First-principles data

## Nb4N3 [I4/mmm], Ga migration by the interstitial mechanism
r2SCAN results
Bader atomic charge of gallium in the transition-state configuration: -0.67 e
m_Ga at the TS: 0 Bohr magnetons
relaxation volume at the saddle point: 18.2 Å^3
d_min(Ga-Nb) at the TS: 2.24 Å
d_min(Ga-N) at the TS: 2.76 Å

## Ge(111), with one H on each top Ge atom, ordered monolayer of the alkene C14H28 (Ge-H* + R-CH=CH2 → Ge-CH2CH2R*, R = dodecyl), 4.81 molecules per nm², 2 per cell
r²SCAN+rVV10 on rev-vdW-DF2 geometries results
remark: this kind of calculation missed its lab check; such changes were mostly too negative
work function shift relative to the uncoated surface, from the vacuum potential step in the absence of band bending: -0.88 eV

## amorphous phase of In-Ga-Zn-O with 1:3:2 cation stoichiometry, In atom (bonded to 6 O; 3.65 Å from the defect) at an O vacancy (charge 0; the missing O was bonded to 2 Ga and 1 Zn; nearest metals Ga at 1.5 Å, Ga at 1.5 Å, Zn at 2.0 Å, Ga at 2.9 Å and Zn at 3.5 Å)
HSE06 on r²SCAN geometries results
remark: such values missed their lab check, which had only other elements; a learned potential made the glass
nuclear quadrupole interaction constant C_Q(¹¹⁵In): 120 MHz

## gas-phase dissociative electron attachment e⁻ + NbF4(NEtMe) → NbF4 + NEtMe⁻
B2GP-PLYP-D3(BJ)//ωB97X-D3(BJ) results
remark: not checked against measurements
thermochemical threshold at 0 K: 2.67 eV

## bare Ir(111), band of the Ti-N stretch of N bonded to two C and Ti (one mode per cell) at the reacting site after the step Ti(NMe2)4 → Ti(NMe2)3* + NMe2*, 1.0 nm² cell
r²SCAN+rVV10 results
remark: the product may have lower forms
mean bond distance of the stretching bonds: 1.920 Å
longitudinal Cartesian force constant between the bonded atoms: 15.4 eV/Å²
share of the assigned vibration in the band: 40 %

## amorphous organosilicate dielectric (SiCOH) averaging 0.33 methyl groups per silicon atom (simulated as Si30C10O55H30), reaction Si-O + HBr → Si-Br + H-O of one molecule with one Si-O bond, at one 1.65 Å bond picked for a low transition state, with the attacked Si bonded to 3 O and 1 C, and the leaving O to 2 Si at an angle of 122° to the bond
r²SCAN+rVV10 results
remark: the glass is a bond-switching model; rough, as the saddle's unstable mode wasn't resolved
ΔE_ZPE at the TS (vs. free gas + empty glass): 0.11 eV

## InGaZnO4 [P2/m], Co on Ga's site, Ga and Zn ordered in rows, charge -1, spin 3/2, about Cs symmetry, nucleus: Ga with 5 O at 1.85 to 2.20 Å, 3.31 Å from the atom with the most spin, mean of 2 alike
HSE06 results
remark: the isotropic part lacks core polarization
A_iso(⁶⁹Ga): 7.46 MHz
anisotropic part (A∥ − a_iso)/2 of the ⁶⁹Ga hyperfine interaction: 0.53 MHz

## bare monoclinic HfO2(001), O atom (in C6H15O3Si; bonded to C and Si, and to Hf of the surface; O-C 1.45 Å, O-Si 1.63 Å, O-surface Hf 2.68 Å) of reacted Si(OEt)4 (split into C6H15O3Si (on Hf and O) and C2H5O (on Hf)), coverage 0.95 per nm²
r²SCAN ΔSCF on r²SCAN+rVV10 geometries results
remark: not checked against measurements; the surface is metastable, as it has a lower form; other products may be lower
O 1s XPS chemical shift with respect to gaseous tetraethyl orthosilicate (O bonded to C and Si): 1.21 eV
initial-state part of the O 1s shift (relative to O bonded to C and Si in gaseous Si(OEt)4): 2.48 eV
final-state (screening) part of the O 1s shift (relative to O bonded to C and Si in gaseous Si(OEt)4): -1.27 eV

## reaction Ru(C6H6)(chd)(g) + Al(CH3)3(g) → RuAl(s) + 37/18 C6H6(g) + 8/3 CH4(g), chd: 1,3-cyclohexadiene
ωB97M(2) with measured sublimation enthalpies and rev-vdW-DF2's formation energy of the solid results
remark: the same calculation in ωB97M-V missed its lab check
heat of reaction at 298 K (ΔH): -3.13 eV

## amorphous In-Ga-Zn oxide (In:Ga:Zn = 3:1:1), Ga atom (bonded to 5 O; 2.96 Å from the defect) at interstitial H (charge +1; as a hydroxyl; nearest metals In at 2.4 Å, Zn at 2.6 Å, In at 2.6 Å, In at 2.9 Å and Ga at 3.0 Å)
HSE06 on r²SCAN geometries results
remark: such values missed their lab check; a learned potential made the glass
⁷¹Ga NMR quadrupolar coupling parameter C_Q: -13.7 MHz

## reaction HfCp2N* → HfCpN* + (Cp)* on Hf/N-terminated HfN(100)
harmonic transition-state theory on rev-vdW-DF2 results
remark: this method missed its lab check on barriers; an adsorbate's ring lies on the surface, and has nearly left its metal
log10 of the forward rate coefficient in s⁻¹ at 200 °C: 8.8
log10 of the forward rate coefficient in s⁻¹ at 300 °C: 9.6
log10 of the forward rate coefficient in s⁻¹ at 400 °C: 10.1

## amorphous In2O3, O atom (neighbours In at 2.04 Å (which has 4 O), In at 2.10 Å (5 O), In at 2.10 Å (6 O); 2.86 Å from the defect) at an O vacancy holding one H (charge +1; as H on metal; the missing O was bonded to 4 In; nearest metals In at 2.0 Å, In at 2.3 Å, In at 2.4 Å, In at 2.8 Å and In at 4.0 Å)
r²SCAN ΔSCF results
remark: not checked against measurements; a learned potential made the glass; without the cell's charged background, about 0.2 eV higher per unit of positive charge
ΔBE(O 1s) relative to the O mean in the defect-free film: -0.04 eV